Computed values

When Al2SnO5 (Cmcm) is calculated with r²SCAN, the Pugh's ductility index (B/G) is 2.17, the longitudinal speed of sound is 7.93 km/s, the v_t is 4.23 km/s, the average sound velocity is 4.73 km/s, the Θ_D is 634 K and the glass limit of κ_lat is 1.9 W m⁻¹ K⁻¹. We ran r2SCAN+rVV10 on Na2Sn2S3 (Cm) and found that its Pugh's ductility index (B/G) is 1.59, its longitudinal speed of sound is 3.63 km/s, its v_t is 2.12 km/s, its average sound velocity is 2.35 km/s, its Θ_D is 239 K and its glass limit of κ_lat is 0.51 W m⁻¹ K⁻¹. We ran r2SCAN+rVV10 on Ba4P3 (Pbam) and found that its Pugh's ductility index (B/G) is 1.96, its longitudinal speed of sound is 3.58 km/s, its v_t is 1.97 km/s, its average sound velocity is 2.19 km/s, its Θ_D is 203 K and its glass limit of κ_lat is 0.40 W m⁻¹ K⁻¹. When Ti2Sn3O10 (Cmm2) is calculated with r²SCAN, the Pugh's ductility index (B/G) is 2.08, the longitudinal speed of sound is 7.77 km/s, the v_t is 4.21 km/s, the average sound velocity is 4.69 km/s, the Θ_D is 620 K and the glass limit of κ_lat is 1.8 W m⁻¹ K⁻¹. When MnNiZnGa (F-43m) is calculated with r²SCAN (remark: metallic, and in good metals electrons carry most of the heat), the Pugh's ductility index (B/G) is 4.10, the longitudinal speed of sound is 4.70 km/s, the v_t is 2.02 km/s, the average sound velocity is 2.28 km/s, the Θ_D is 289 K and the glass limit of κ_lat is 0.88 W m⁻¹ K⁻¹. When ZrPt6In (P4/mmm) is calculated with r²SCAN (remark: metallic, and in good metals electrons carry most of the heat), the Pugh's ductility index (B/G) is 2.76, the longitudinal speed of sound is 4.36 km/s, the v_t is 2.16 km/s, the average sound velocity is 2.42 km/s, the Θ_D is 285 K and the glass limit of κ_lat is 0.75 W m⁻¹ K⁻¹. When YbRhIn5 (P4/mmm) is calculated with r²SCAN (remark: metallic, and in good metals electrons carry most of the heat), the Pugh's ductility index (B/G) is 1.86, the longitudinal speed of sound is 3.72 km/s, the v_t is 2.09 km/s, the average sound velocity is 2.32 km/s, the Θ_D is 244 K and the glass limit of κ_lat is 0.55 W m⁻¹ K⁻¹. We ran r2SCAN+rVV10 on Sr2BiGeS5 (Cmc2_1) (remark: metallic, and in good metals electrons carry most of the heat) and found that its Pugh's ductility index (B/G) is 1.90, its longitudinal speed of sound is 4.20 km/s, its v_t is 2.34 km/s, its average sound velocity is 2.60 km/s, its Θ_D is 266 K and its glass limit of κ_lat is 0.58 W m⁻¹ K⁻¹. We ran r²SCAN on Ba2Mg2Zn3 (C2/m) (remark: metallic, and in good metals electrons carry most of the heat) and found that its Pugh's ductility index (B/G) is 1.78, its longitudinal speed of sound is 3.18 km/s, its v_t is 1.80 km/s, its average sound velocity is 2.00 km/s, its Θ_D is 201 K and its glass limit of κ_lat is 0.43 W m⁻¹ K⁻¹. We ran r²SCAN on stannite-type Cu2ZnSiSe4 and found that its Pugh's ductility index (B/G) is 2.29, its longitudinal speed of sound is 4.65 km/s, its v_t is 2.44 km/s, its average sound velocity is 2.73 km/s, its Θ_D is 294 K and its glass limit of κ_lat is 0.69 W m⁻¹ K⁻¹. When Pd9In2Sb (P4/mmm) is calculated with r²SCAN (remark: metallic, and in good metals electrons carry most of the heat), the Pugh's ductility index (B/G) is 3.45, the longitudinal speed of sound is 4.46 km/s, the v_t is 2.04 km/s, the average sound velocity is 2.30 km/s, the Θ_D is 271 K and the glass limit of κ_lat is 0.75 W m⁻¹ K⁻¹. We ran r2SCAN+rVV10 on La2GaSb (Cmcm) (remark: metallic, and in good metals electrons carry most of the heat) and found that its Pugh's ductility index (B/G) is 1.84, its longitudinal speed of sound is 3.82 km/s, its v_t is 2.15 km/s, its average sound velocity is 2.39 km/s, its Θ_D is 224 K and its glass limit of κ_lat is 0.45 W m⁻¹ K⁻¹. We ran r²SCAN on CoSi64 (R-3m) and found that its Pugh's ductility index (B/G) is 1.46, its longitudinal speed of sound is 8.85 km/s, its v_t is 5.29 km/s, its average sound velocity is 5.85 km/s, its Θ_D is 643 K and its glass limit of κ_lat is 1.5 W m⁻¹ K⁻¹. We ran r²SCAN on MnAu6Sn (C2/m) (remark: metallic, and in good metals electrons carry most of the heat) and found that its Pugh's ductility index (B/G) is 6.66, its longitudinal speed of sound is 3.08 km/s, its v_t is 1.09 km/s, its average sound velocity is 1.24 km/s, its Θ_D is 141 K and its glass limit of κ_lat is 0.43 W m⁻¹ K⁻¹. We ran r²SCAN on Ir4InSn6 (I-42m) (remark: metallic, and in good metals electrons carry most of the heat) and found that its Pugh's ductility index (B/G) is 2.41, its longitudinal speed of sound is 4.17 km/s, its v_t is 2.16 km/s, its average sound velocity is 2.41 km/s, its Θ_D is 259 K and its glass limit of κ_lat is 0.61 W m⁻¹ K⁻¹. We ran r²SCAN on CaMgSnF6 (P312) and found that its Pugh's ductility index (B/G) is 3.27, its longitudinal speed of sound is 4.99 km/s, its v_t is 2.32 km/s, its average sound velocity is 2.62 km/s, its Θ_D is 316 K and its glass limit of κ_lat is 0.88 W m⁻¹ K⁻¹. When Mg7Ag2Ga (P3m1) is calculated with r²SCAN (remark: metallic, and in good metals electrons carry most of the heat), the Pugh's ductility index (B/G) is 2.48, the longitudinal speed of sound is 4.58 km/s, the v_t is 2.34 km/s, the average sound velocity is 2.63 km/s, the Θ_D is 282 K and the glass limit of κ_lat is 0.67 W m⁻¹ K⁻¹. We ran r²SCAN on Ba5Ge2As (I4/mcm) and found that its Pugh's ductility index (B/G) is 1.70, its longitudinal speed of sound is 3.17 km/s, its v_t is 1.82 km/s, its average sound velocity is 2.02 km/s, its Θ_D is 180 K and its glass limit of κ_lat is 0.34 W m⁻¹ K⁻¹. When ZnMo2O4 (P-1) is calculated with r2SCAN+U, the Pugh's ductility index (B/G) is 2.92, the longitudinal speed of sound is 6.13 km/s, the v_t is 2.97 km/s, the average sound velocity is 3.34 km/s, the Θ_D is 425 K and the glass limit of κ_lat is 1.2 W m⁻¹ K⁻¹. We ran r2SCAN+U on Fe3NbV2(PO4)6 (R3) and found that its Pugh's ductility index (B/G) is 2.21, its longitudinal speed of sound is 7.95 km/s, its v_t is 4.22 km/s, its average sound velocity is 4.72 km/s, its Θ_D is 608 K and its glass limit of κ_lat is 1.7 W m⁻¹ K⁻¹. When NbVIr2Ge2 (Pm) is calculated with r²SCAN, the Pugh's ductility index (B/G) is 2.60, the longitudinal speed of sound is 5.31 km/s, the v_t is 2.68 km/s, the average sound velocity is 3.00 km/s, the Θ_D is 347 K and the glass limit of κ_lat is 0.90 W m⁻¹ K⁻¹. We ran r²SCAN on ScFe2In (Pmma) (remark: metallic, and in good metals electrons carry most of the heat) and found that its Pugh's ductility index (B/G) is 1.69, its longitudinal speed of sound is 5.09 km/s, its v_t is 2.93 km/s, its average sound velocity is 3.25 km/s, its Θ_D is 376 K and its glass limit of κ_lat is 0.92 W m⁻¹ K⁻¹. We ran r²SCAN on VPN3 (Amm2) and found that its Pugh's ductility index (B/G) is 2.48, its longitudinal speed of sound is 9.61 km/s, its v_t is 4.92 km/s, its average sound velocity is 5.51 km/s, its Θ_D is 711 K and its glass limit of κ_lat is 2.0 W m⁻¹ K⁻¹. We ran r²SCAN on Zr3Zn2 (P4/mmm) (remark: metallic, and in good metals electrons carry most of the heat) and found that its Pugh's ductility index (B/G) is 2.22, its longitudinal speed of sound is 5.01 km/s, its v_t is 2.66 km/s, its average sound velocity is 2.97 km/s, its Θ_D is 329 K and its glass limit of κ_lat is 0.79 W m⁻¹ K⁻¹.